Simulation summary

We ran DFT (r2SCAN) on BeGeSr (P4/nmm) and found that its average volume per atom is 21.3 Å^3/atom.
We ran DFT-PBEsol on GeScTi (Pnma) (remark: the magnetic order is undecided) and found that its maximum local magnetic moment is 0.53 μB, its μ_0M_s is 0.20 T, its spin polarization ratio at the Fermi energy (absolute value) is 11 % and its magnetic energy difference ΔE = E$_{other}$ − E$_{FM}$ (lowest-energy other order) is 0.0 meV per magnetic atom.
When CaNiSn (P4/nmm) is calculated with DFT (r2SCAN), the calculated density is 5.38 g/cm³ and the total DOS at the Fermi energy is 0.71 per eV per atom.
When CaGeKS$_3$ (Cm) is calculated with DFT (r2SCAN), the total magnetic moment per atom is 0.00 Bohr magnetons per atom.
When Rh4SnAs3 (Imm2) is calculated with DFT (r2SCAN), the calculated density is 9.52 g/cm³, the energy relative to the most stable decomposition products is 49 meV/atom, the E$_{coh}$ per atom is 4.72 eV/atom and the total DOS at the Fermi energy is 0.36 per eV per atom.
We ran r2SCAN+U on Cl$_2$IW (Cmcm) and found that its calculated density is 4.74 g/cm³.
When LiNbO$_6$Sc$_2$ (Pmn2$_1$) is calculated with DFT (r2SCAN), the average volume per atom is 11.6 Å^3/atom.
We ran PBEsol+U+V (U and V by linear response) on F$_6$FeZr (Immm) and found that its PBEsol+U+V max. site moment is 3.48 μB.